DFT results

formula; space group; system; functional; result; measured
ordered Hf0.75Zr0.25Se2; Amm2; -; PBE; computed minimum direct band gap 0.258 eV; -
Cs2TaNbO6; P4/mmm; -; SevenNet-l3i5 (machine-learned potential); bulk elastic modulus 173 GPa; -
Al1 As1 B1 Sb1; P3m1; -; PBE; cell volume per atom 21 Å3/atom; -
O2 Si1; Imma; under biaxial strain of +1.6% in the (100) plane, other dimensions fixed; PBE; conduction-band effective mass 0.59 m₀; O2 Si1 (amorphous): electron mass 0.5 m_e (film, tunnelling effective mass, thermally grown thin oxide, Fowler-Nordheim tunnelling)